Simulation summary

α-cristobalite SiO2(101) with 4.9 single silanols per nm², C atom (in C8H21HfO4; bonded to 2 H, O and C; C-O 1.42 Å, C-C 1.51 Å; one of 3 alike) of reacted Hf(OEt)4 (turned into C8H21HfO4 (with H from the slab, on O)), coverage 0.61 per nm² by r²SCAN on r²SCAN+rVV10 geometries (remark: other products may be lower) -> Bader charge of C (ground state) 0.53 e, Bader charge of C (with the core hole, counting its charge) -0.56 e, adsorbate's gain of Bader electrons with the core hole (which overstates the charge transfer) 0.07, range of the initial-state C 1s shifts over the like atoms (highest less lowest) 0.24 eV
pristine (-111) facet of m-HfO2, C atom (bonded to 3 H and C; 2.2 Å above the adsorbate-free surface's top heavy atom; one of 2 alike) of intact adsorbed GaEt3, adsorption density 0.76 nm⁻² by r²SCAN on r²SCAN+rVV10 geometries -> Bader charge of C (ground state) 0.05 e, Bader charge of C (with the core hole, counting its charge) -1.08 e, adsorbate's gain of Bader electrons with the core hole (which overstates the charge transfer) 0.09, range of the initial-state C 1s shifts over the like atoms (highest less lowest) 0.08 eV